First-principles data

Compound, Symmetry, Method, Result, experiment
Bi4GeTe7, #164, r²SCAN+D4, density ρ 7.36 g cm⁻³; energy relative to competing phases 15 meV atom⁻¹, density 7.61 g/cm³ (hexagonal)
V2FeSe4, #12, r²SCAN, density ρ 5.81 g cm⁻³; energy relative to competing phases 38 meV atom⁻¹; cohesive energy 4.25 eV/atom; electronic density of states at the Fermi level N(EF) 0.18 per eV per atom, -